{"formula": "a W vacancy near the interface of amorphous HfO2 on monolayer WS2", "case": "3.1 Å into the monolayer WS2 from interface 2, at a site bonded to 6 S", "xc": "HISS", "remark": "one site in one model; a metastable level in HSE06; the carrier is trapped on other atoms nearby; not converged with the cell's size; the same calculation in HSE06 missed its lab check", "ε(+1/0) − E_VBM (monolayer WS2) [eV]": 0.82}